## NaBiTi2O6 (P4mm), (001) in-plane biaxial strain of +0.5%
SevenNet-l3i5+D3(BJ) (machine-learned potential) results
E_strain: 0.218 meV/atom
average in-plane stress (tensile positive): 0.589 GPa

## In3PAsSb (Cm), +1.5% [100] uniaxial strain
PBEsol results
E_strain: 1.470 meV/atom
σ (uniaxial, tension positive): 1.245 GPa

## ordered Sn0.5Si0.5O2 (Cmmm), (010) in-plane biaxial strain of -0.75%
MACE-MPA-0 (machine-learned potential) results
E_strain: 2.518 meV/atom
average in-plane stress (tensile positive): -5.354 GPa

## Rb2NiTe2 (Immm), [100]–[010] shear strain: +3%
r2SCAN+rVV10 results
E_strain: 1.902 meV/atom
shear stress τ: 0.612 GPa

## CsCdBr3 (P63/mmc), +1.8% shear strain between [11-20] and [1-100]
PBEsol results
E_strain: 0.299 meV/atom
shear stress τ: 0.152 GPa

## Al3PAs2 (Imm2), -2% [010] uniaxial strain
GFN1-xTB (tight binding) results
E_strain: 2.471 meV/atom
σ (uniaxial, tension positive): -1.872 GPa

## YSc2In2N5 (R-3m), +2% [1-100] uniaxial strain, lateral dimensions fixed
MACE-MPA-0+D3(BJ) (machine-learned potential) results
E_strain: 5.349 meV/atom
σ (uniaxial, tension positive): 6.741 GPa

## Sn3Ge4Si3 (Cm), +2% biaxial strain in the (11-20) plane
revTPSS results
E_strain: 7.891 meV/atom
average in-plane stress (tensile positive): 2.257 GPa

## Ti4CN3 (Pmmm), (001) in-plane biaxial strain of +1.5%
GFN1-xTB (tight binding) results
E_strain: 6.005 meV/atom
average in-plane stress (tensile positive): 6.147 GPa

## PdNi7 (Pmmm), (001) in-plane biaxial strain of +0.75%
SevenNet-0 (machine-learned potential) results
E_strain: 1.339 meV/atom
average in-plane stress (tensile positive): 2.501 GPa

## ordered CdS0.125Se0.875 (Pm), [100]–[001] shear strain: +4.5%
PET-OMAD-S+D3(BJ) (machine-learned potential) results
E_strain: 2.080 meV/atom
shear stress τ: 0.547 GPa

## ordered W0.75Mo0.25O3 (Amm2), -1% [100] uniaxial strain
PET-MAD-S 1.6 (machine-learned potential) results
E_strain: 0.849 meV/atom
σ (uniaxial, tension positive): -2.017 GPa